{"formula": "SiF₂(a) → SiF(a) + F(a) on the Mo(110) surface with a preadsorbed oxygen density of 10.7 atoms/nm²", "case": "lateral cell area: 1.12 nm²", "xc": "harmonic transition-state theory on rev-vdW-DF2", "remark": "this method missed its lab check on clean surfaces' barriers; the layer has a lower arrangement that the search missed; the layer rearranges into a higher form than its reference, and a lower one may exist", "base-10 logarithm of the per-site reverse rate constant in s⁻¹ at 300 °C and unit coverages": 3.5}